La2Cu2O5 in Pbam was studied in DFT-PBEsol, where its density of states within about 0.4 eV of the Fermi level equals 0.250 states/eV per atom.